Simulation summary

FeCa4O5(1 0 0) surface (space group No. 87), 14.7 Å thick film | DFT-HSE06 | electron affinity: 0.98 eV
Ga2In3As2Sb3(11-20) surface (space group No. 160), 4.4 Å thick film | DFT-PBEsol | electron affinity: 3.77 eV
RbLi2SbBr6 (space group R-3), (10-10) surface, 7.9 Å film | EV93 | electron affinity: 4.13 eV
NaCdSbS3 (space group C2/c), (110) surface, 8.5 Å film | DFT-PBEsol | electron affinity: 4.29 eV
K2CsAsO4(1 0 0) surface (space group No. 121), 9.6 Å thick film | DFT-HSE06 | electron affinity: 1.87 eV
Hg2CdSe2Te(1 1 0) surface (space group No. 36), 6.6 Å thick film | DFT-HSE06 | electron affinity: 3.95 eV
InFrO2(1 1 0) surface (space group No. 122), 11.2 Å thick film | DFT-HSE06 | electron affinity: 2.46 eV
InMnVF6 (space group P312), (11-20) surface, 5.5 Å film | r²SCAN+rVV10 | electron affinity: 3.37 eV
Ga5InTe3Se3 (space group No. 8), nanosheet, 2-layer-thick film | HISS (remark: doubtful) | electron affinity: 3.34 eV
BiPbFr(0 1 0) surface (space group No. 44), 10.8 Å thick film | DFT-HSE06 | electron affinity: 2.60 eV
HfSeTe, nanosheet | DFT-HSE06 (remark: doubtful) | electron affinity: 4.68 eV
WCaO4(1 0 0) surface (space group No. 141), 3.7 Å thick film | r²SCAN+rVV10 | electron affinity: 2.61 eV